Calculated properties

With revTPSS, we obtain for copper aluminum ditelluride (space group I-42d) a volume of 27.2 Å³ per atom.